| Formula | Case | Theory | Result |
|---|---|---|---|
| clean Al(111) | ordered monolayer of the phosphonic acid C18H39O3P (R-PO(OH)2 → RPO3* + H2, R = octadecyl), 1-molecule cell, 3.63 molecules/nm² | rev-vdW-DF2 | tail gauche bond count 0 per cell; mean molecule–substrate bond count 3 per molecule; mean bond length between adsorbate O and surface Al 1.85 Å |
| bare ZnO(10-10) in the wurtzite structure | ordered monolayer of the phosphonic acid C6H6F9O3P (R-PO(OH)2 → RPO3H* + H*, R = 1H,1H,2H,2H-perfluorohexyl, H* on a surface anion), 1-molecule cell, 1.99 molecules/nm² | rev-vdW-DF2 | tail gauche bond count 0 per cell; mean molecule–substrate bond count 2 per molecule; mean bond length between adsorbate O and surface Zn 1.96 Å |